rev-vdW-DF2 gives an adlayer of CHC on Ru(0001) (1.02 nm² cell) (remark: at best metastable in rev-vdW-DF2) a work function of the adsorbate-covered surface at 9.8 per nm² of 3.81 eV and a mean atoms-in-molecules (Bader) net charge per adsorbate at 9.8 per square nanometre of -0.52 e.